RhCl3 adsorbed on Si-terminated MnP-type RhSi(011) (axes b < a < c) precovered with 3.8 N(CH3)2 per nm², A = 1.58 nm² | RPBE//rev-vdW-DF2 (remark: the same calculation in rev-vdW-DF2 missed its lab check on clean surfaces; the layer rearranges into a higher form than its reference, and a lower one may exist; an adsorbed state may be short-lived; it may split as it lands) | adsorption energy (negative if bound): -2.33 eV | change in adsorption energy from the clean surface (positive if weaker): 1.05 eV
gas-phase reaction Zr(OMe)3(OEt) → Zr(OH)(OMe)3 + C2H4 | ωB97M(2)//PBE0-D3(BJ) (remark: not checked against measurements) | activation enthalpy at 298 K (one step): 276.2 kJ/mol